First-principles data

Zr2SiSb3 (P2_1/m)
functional: r2SCAN meta-GGA
volumetric mass density: 7.09 g/cm^3
decomposition energy ΔEd (compound minus competing phases): 40 meV/atom
cohesive energy per atom: 4.55 eV atom⁻¹
DOS at EF: 0.27 per eV per atom

In2GeTe4 (I-4)
functional: r2SCAN+rVV10
volumetric mass density: 5.33 g/cm^3
decomposition energy ΔEd (compound minus competing phases): 111 meV/atom
cohesive energy per atom: 2.98 eV atom⁻¹

hexagonal gallium telluride
functional: r2SCAN+D4
volumetric mass density: 5.34 g/cm^3
decomposition energy ΔEd (compound minus competing phases): -85 meV/atom
expt.: GaTe (monoclinic, C2/m): density 5.44 g/cm³

UAl (Pmma)
functional: r2SCAN meta-GGA
volumetric mass density: 11.94 g/cm^3
decomposition energy ΔEd (compound minus competing phases): 7 meV/atom
cohesive energy per atom: 4.73 eV atom⁻¹
DOS at EF: 1.14 per eV per atom

Sc2V3O8 (C2/m)
functional: r2SCAN meta-GGA
volumetric mass density: 4.37 g/cm^3
decomposition energy ΔEd (compound minus competing phases): 6 meV/atom
cohesive energy per atom: 6.55 eV atom⁻¹

Al2GeTe (I-42d)
functional: r2SCAN meta-GGA
volumetric mass density: 3.95 g/cm^3
decomposition energy ΔEd (compound minus competing phases): -5 meV/atom
cohesive energy per atom: 3.60 eV atom⁻¹

Cu4Se5S (Pmmn)
functional: r2SCAN meta-GGA
volumetric mass density: 5.86 g/cm^3
decomposition energy ΔEd (compound minus competing phases): 71 meV/atom
cohesive energy per atom: 3.23 eV atom⁻¹
DOS at EF: 0.64 per eV per atom

CaSmGa2Al2 (Imm2)
functional: r2SCAN meta-GGA
volumetric mass density: 5.20 g/cm^3
decomposition energy ΔEd (compound minus competing phases): 73 meV/atom
DOS at EF: 0.52 per eV per atom

Ga5As3Te3 (Pmm2)
functional: r2SCAN+rVV10
volumetric mass density: 5.53 g/cm^3
decomposition energy ΔEd (compound minus competing phases): 17 meV/atom
cohesive energy per atom: 3.29 eV atom⁻¹

Co2ZnSn (Fm-3m)
functional: r2SCAN+rVV10
volumetric mass density: 9.57 g/cm^3
decomposition energy ΔEd (compound minus competing phases): 87 meV/atom
cohesive energy per atom: 3.72 eV atom⁻¹
DOS at EF: 0.39 per eV per atom

Na3Ta12O31 (Pm)
functional: r2SCAN meta-GGA
volumetric mass density: 7.70 g/cm^3
decomposition energy ΔEd (compound minus competing phases): 49 meV/atom
cohesive energy per atom: 7.04 eV atom⁻¹
DOS at EF: 0.01 per eV per atom

Nb3Se2S4 (C2/m)
functional: r2SCAN+rVV10
volumetric mass density: 5.10 g/cm^3
decomposition energy ΔEd (compound minus competing phases): 53 meV/atom
cohesive energy per atom: 5.34 eV atom⁻¹
DOS at EF: 0.42 per eV per atom

TiTa6W5 (Immm)
functional: r2SCAN meta-GGA
volumetric mass density: 16.81 g/cm^3
decomposition energy ΔEd (compound minus competing phases): 13 meV/atom
cohesive energy per atom: 7.77 eV atom⁻¹
DOS at EF: 0.80 per eV per atom

Ba2LaBiO6 (C2/m)
functional: r2SCAN meta-GGA
volumetric mass density: 7.00 g/cm^3
decomposition energy ΔEd (compound minus competing phases): -65 meV/atom
cohesive energy per atom: 5.33 eV atom⁻¹

Cd2Pd3O8 (C2/m)
functional: r2SCAN+U
volumetric mass density: 6.92 g/cm^3
decomposition energy ΔEd (compound minus competing phases): 14 meV/atom

Ca3Pt4Cd8 (Fm-3m)
functional: r2SCAN meta-GGA
volumetric mass density: 9.63 g/cm^3
decomposition energy ΔEd (compound minus competing phases): 8 meV/atom
cohesive energy per atom: 3.07 eV atom⁻¹
DOS at EF: 0.45 per eV per atom

orthorhombic zinc silicon nitride
functional: r2SCAN+rVV10
volumetric mass density: 4.94 g/cm^3
decomposition energy ΔEd (compound minus competing phases): -212 meV/atom
cohesive energy per atom: 5.05 eV atom⁻¹

Mg2Hg (Pnma)
functional: r2SCAN+rVV10
volumetric mass density: 6.72 g/cm^3
decomposition energy ΔEd (compound minus competing phases): -13 meV/atom
cohesive energy per atom: 1.69 eV atom⁻¹
DOS at EF: 0.33 per eV per atom

ScHf2N3 (Immm)
functional: r2SCAN meta-GGA
volumetric mass density: 10.71 g/cm^3
decomposition energy ΔEd (compound minus competing phases): -1 meV/atom
cohesive energy per atom: 7.23 eV atom⁻¹
DOS at EF: 0.25 per eV per atom

Tb5Ru2O12 (C2/m)
functional: r2SCAN meta-GGA
volumetric mass density: 7.84 g/cm^3
decomposition energy ΔEd (compound minus competing phases): -31 meV/atom

In4SnSe8 (R3m)
functional: r2SCAN+rVV10
volumetric mass density: 5.74 g/cm^3
decomposition energy ΔEd (compound minus competing phases): 12 meV/atom
cohesive energy per atom: 3.33 eV atom⁻¹

Ag6ZnIn2 (Cmcm)
functional: r2SCAN meta-GGA
volumetric mass density: 9.64 g/cm^3
decomposition energy ΔEd (compound minus competing phases): 19 meV/atom
cohesive energy per atom: 2.64 eV atom⁻¹
DOS at EF: 0.29 per eV per atom

Ag4SnSe4 (Cmcm)
functional: r2SCAN+rVV10
volumetric mass density: 6.35 g/cm^3
decomposition energy ΔEd (compound minus competing phases): 57 meV/atom
cohesive energy per atom: 3.17 eV atom⁻¹
DOS at EF: 0.01 per eV per atom

In7Te (Fm-3m)
functional: r2SCAN+rVV10
volumetric mass density: 7.10 g/cm^3
decomposition energy ΔEd (compound minus competing phases): 91 meV/atom
cohesive energy per atom: 2.65 eV atom⁻¹
DOS at EF: 0.38 per eV per atom

Co3Pt5 (Cmmm)
functional: r2SCAN meta-GGA
volumetric mass density: 17.07 g/cm^3
decomposition energy ΔEd (compound minus competing phases): 18 meV/atom
cohesive energy per atom: 5.46 eV atom⁻¹
DOS at EF: 0.62 per eV per atom

ordered Ni3Ge0.5Si0.5 (P4/mmm)
functional: r2SCAN meta-GGA
volumetric mass density: 8.78 g/cm^3
decomposition energy ΔEd (compound minus competing phases): 0 meV/atom
cohesive energy per atom: 4.90 eV atom⁻¹
DOS at EF: 0.52 per eV per atom

Ruddlesden–Popper Sr3V2O7 (I4/mmm)
functional: r2SCAN meta-GGA
volumetric mass density: 5.33 g/cm^3
decomposition energy ΔEd (compound minus competing phases): -1 meV/atom
cohesive energy per atom: 5.93 eV atom⁻¹
DOS at EF: 0.22 per eV per atom

SrPtO3 (Pm-3m)
functional: r2SCAN meta-GGA
volumetric mass density: 8.64 g/cm^3
decomposition energy ΔEd (compound minus competing phases): 227 meV/atom
cohesive energy per atom: 4.69 eV atom⁻¹
DOS at EF: 0.55 per eV per atom

Ba2Cu3O5 (Cmmm)
functional: r2SCAN+U
volumetric mass density: 6.04 g/cm^3
decomposition energy ΔEd (compound minus competing phases): 31 meV/atom

Ho2CuS (Cmcm)
functional: HSE06 hybrid DFT
volumetric mass density: 8.37 g/cm^3
decomposition energy ΔEd (compound minus competing phases): -20 meV/atom

Nb4InC2As (P-6m2)
functional: r2SCAN meta-GGA
volumetric mass density: 8.02 g/cm^3
decomposition energy ΔEd (compound minus competing phases): 12 meV/atom
cohesive energy per atom: 6.40 eV atom⁻¹
DOS at EF: 0.42 per eV per atom

Mg3Se2S (Cmc2_1)
functional: r2SCAN meta-GGA
volumetric mass density: 2.92 g/cm^3
decomposition energy ΔEd (compound minus competing phases): 9 meV/atom
cohesive energy per atom: 3.72 eV atom⁻¹